Crystal  Space group  System  Method  Result
PtNiAl2  P4/mmm, tetragonal  -  r2SCAN  density of states N(E) averaged over approximately EF ± 0.2 eV 0.355 states/eV per atom; avg. Fermi velocity vF 7.547 10⁵ m/s; polarization-averaged intraband plasma energy 7.080 eV; intraband plasma energy for polarisation parallel to the basal plane 7.181 eV; Drude plasma energy ħω_p along the c axis 6.875 eV; direction-averaged ρλ 8.398 10⁻¹⁶ Ω m²
Zr4CN3  Amm2, orthorhombic  -  vdW-DF3-opt1  density of states N(E) averaged over approximately EF ± 0.2 eV 0.655 states/eV per atom
ZrV2S2Se4  C2, monoclinic  -  rev-vdW-DF2  density of states N(E) averaged over approximately EF ± 0.2 eV 0.532 states/eV per atom; spin polarization near EF 75.87 %; max. atomic spin moment ms 1.150 μ_B
TiWB2  Amm2, orthorhombic  -  r²SCAN+rVV10  density of states N(E) averaged over approximately EF ± 0.2 eV 0.197 states/eV per atom; avg. Fermi velocity vF 4.834 10⁵ m/s; polarization-averaged intraband plasma energy 3.776 eV; direction-averaged ρλ 19.81 10⁻¹⁶ Ω m²
PtNiCu2  I-4m2, tetragonal  -  r²SCAN+rVV10  density of states N(E) averaged over approximately EF ± 0.2 eV 1.041 states/eV per atom; polarization-averaged intraband plasma energy 4.003 eV; intraband plasma energy for polarisation parallel to the basal plane 4.177 eV; Drude plasma energy ħω_p along the c axis 3.630 eV; direction-averaged ρλ 12.84 10⁻¹⁶ Ω m²; resistivity–mean free path product in the basal plane 12.70 10⁻¹⁶ Ω m²
CaLaIr2  Fm-3m, cubic  -  r²SCAN+rVV10  density of states N(E) averaged over approximately EF ± 0.2 eV 0.507 states/eV per atom; avg. Fermi velocity vF 7.146 10⁵ m/s
D022 TaPd3  -  -  BEEF-vdW  density of states N(E) averaged over approximately EF ± 0.2 eV 0.371 states/eV per atom; avg. Fermi velocity vF 5.223 10⁵ m/s; polarization-averaged intraband plasma energy 4.456 eV; intraband plasma energy for polarisation parallel to the basal plane 4.751 eV; Drude plasma energy ħω_p along the c axis 3.799 eV; direction-averaged ρλ 14.87 10⁻¹⁶ Ω m²
Sc2SiGe  Amm2, orthorhombic  -  LDA  density of states N(E) averaged over approximately EF ± 0.2 eV 0.530 states/eV per atom; avg. Fermi velocity vF 4.216 10⁵ m/s
AgIn  C2/m, monoclinic  -  HSE06  density of states N(E) averaged over approximately EF ± 0.2 eV 0.274 states/eV per atom; avg. Fermi velocity vF 13.73 10⁵ m/s
Sc2TiInO  P4/mmm  -  HSE06  density of states N(E) averaged over approximately EF ± 0.2 eV 0.466 states/eV per atom; spin polarization near EF -6.61 %; shear modulus (VRH average) 62.38 GPa; isotropic Young's modulus in the Voigt–Reuss–Hill (VRH) scheme 156.3 GPa; elastic stiffness c11 186.1 GPa; elastic stiffness c12 37.14 GPa
MgYLa2O  P4/mmm  -  SCAN  density of states N(E) averaged over approximately EF ± 0.2 eV 0.827 states/eV per atom
Mg4AgAl  I422, tetragonal  -  r2SCAN  density of states N(E) averaged over approximately EF ± 0.2 eV 0.377 states/eV per atom; polarization-averaged intraband plasma energy 6.274 eV; intraband plasma energy for polarisation parallel to the basal plane 6.386 eV; Drude plasma energy ħω_p along the c axis 6.043 eV; direction-averaged ρλ 12.26 10⁻¹⁶ Ω m²; resistivity–mean free path product in the basal plane 11.56 10⁻¹⁶ Ω m²
AuSb  I4/mmm  -  HSEsol  density of states N(E) averaged over approximately EF ± 0.2 eV 0.377 states/eV per atom; avg. Fermi velocity vF 11.21 10⁵ m/s
Ta2PtPd  Cmmm, orthorhombic  -  r²SCAN+rVV10  density of states N(E) averaged over approximately EF ± 0.2 eV 0.607 states/eV per atom; avg. Fermi velocity vF 5.674 10⁵ m/s
WOF3  Cmcm, orthorhombic  -  optB88-vdW  density of states N(E) averaged over approximately EF ± 0.2 eV 0.845 states/eV per atom
Sc3Ga4Si2  P-62m  -  r2SCAN  density of states N(E) averaged over approximately EF ± 0.2 eV 0.383 states/eV per atom
Pt2S3Te  P3m1, trigonal  +3% biaxial strain in the (0001) plane  rVV10  density of states N(E) averaged over approximately EF ± 0.2 eV 0.305 states/eV per atom; strain energy 17.46 meV/atom; mean in-plane stress σ∥ (positive = tensile) 4.514 GPa
ZrNb2CN2  Imm2, orthorhombic  -  PBEsol  density of states N(E) averaged over approximately EF ± 0.2 eV 0.328 states/eV per atom; shear modulus (VRH average) 171.0 GPa; isotropic Young's modulus in the Voigt–Reuss–Hill (VRH) scheme 429.9 GPa; polarization-averaged intraband plasma energy 6.796 eV; direction-averaged ρλ 8.612 10⁻¹⁶ Ω m²; Poisson's ratio (Voigt–Reuss–Hill average) 0.257
Mo4CuAl3  P3m1, trigonal  on the lattice of Ti4CuAl3  r²SCAN+SOC  density of states N(E) averaged over approximately EF ± 0.2 eV 0.789 states/eV per atom
LiCu3  Pmm2, orthorhombic  -  rMS-RPBEl  density of states N(E) averaged over approximately EF ± 0.2 eV 0.327 states/eV per atom
GaAl3N3As  Cm, monoclinic  at 2 GPa  LDA  density of states N(E) averaged over approximately EF ± 0.2 eV 0.091 states/eV per atom
NbV2Au3  P4/mmm, tetragonal  -  HSE06  density of states N(E) averaged over approximately EF ± 0.2 eV 0.635 states/eV per atom
W2MoGeC4  P3m1, trigonal  +1% biaxial strain in the (11-20) plane, other dimensions held  HSE03  density of states N(E) averaged over approximately EF ± 0.2 eV 0.382 states/eV per atom; strain energy 4.065 meV/atom; mean in-plane stress σ∥ (positive = tensile) 5.235 GPa
HgSbP  Cm, monoclinic  +1.6% uniaxial strain along [010]  HSE06+D3(BJ)  density of states N(E) averaged over approximately EF ± 0.2 eV 0.074 states/eV per atom